First-principles data

HfZrS3Se in P3m1 (+2% [0001] uniaxial strain) was studied in MACE-MPA-0+D3(BJ) (machine-learned potential), where its E_strained − E_unstrained equals 1.070 meV/atom and its uniaxial stress (+ tensile, − compressive) equals 0.709 GPa.

A 2D form of indium monoselenide (isotropic in-plane strain of +1%) was studied in CHGNet 0.3.0 (machine-learned potential), where its E_strained − E_unstrained equals 0.618 meV/atom and its avg. in-plane σ_2D (tension > 0) equals 0.242 N/m.